Calculations on a (100) slab of NaNdO2 [I4_1/amd, #141] (top layer NaNdO2, then NaNdO2, from the bulk band edges) with HSE06 (remark: 4f levels left out) yield an ionization energy of 5.17 eV.
With r2SCAN with HSE06 band edges, we obtain for Ga on the Al site (Ga_Al) in GaAl7N8 [Cm, #8] (site 2a at 0.09 0 0.67, in the growth that favours it most) a formation energy with the Fermi level at midgap of 0.08 eV.
Calculations on Cu vacancy in AgCuCdSiTe4 [I-4] (in the growth that favours it most) with r2SCAN+rVV10 with HSE06 band edges yield a formation energy with the Fermi level at midgap of -0.22 eV.
Calculations on a (0001) slab of MgSiTeO6 [P-31c, #163] (top layer a half-occupied layer of Mg, then 3 O) with r²SCAN yield a γ_surf of 1.03 J m⁻².
Calculations on a (110) slab of Ruddlesden–Popper Ca3Mn2O7 [Cmc2_1, #36] (top layer O (out of CaO), then Ca (out of CaO) and O, from the bulk band edges) with r2SCAN+U yield a conduction band minimum below the vacuum level of 4.53 eV.
With r²SCAN, we obtain for a (100) slab of half-Heusler ErAuSn (top layer a half-occupied layer of Au, then ErSn) (remark: 4f levels left out) an azimuthally averaged tensile surface stress of 0.2 N/m.
With r²SCAN, we obtain for a (10-10) slab of Y5Ir3 [P6_3/mcm, #193] (top layer Y, then Y and Ir and, on the other side, top layer YIr, then Y) a mean surface energy γ of 1.25 J m⁻² and a mean direction-averaged surface stress (tensile positive) of 1.2 N/m.
Calculations on Mn on B's site in h-BN [P63/mmc] with HSE06 yield a (0/+) CTL above the VBM of 1.80 eV, a donor ionization energy (0/+) of 3.72 eV, an acceptor ionization energy (−/0) of 3.30 eV and a (−/0) CTL below the CBM of 2.22 eV.